{"compound": "orthorhombic yttrium nickel boride (Y3Ni8B6)", "space_group": "Fmmm, orthorhombic", "method": "GGA-PBE", "magnetization M [μB per atom]": 0.00}